Within r²SCAN, Ti2GaC MAX phase (space group P63/mmc) is found to have a maximum zone-center phonon frequency without the nonanalytic correction of 647 cm-1.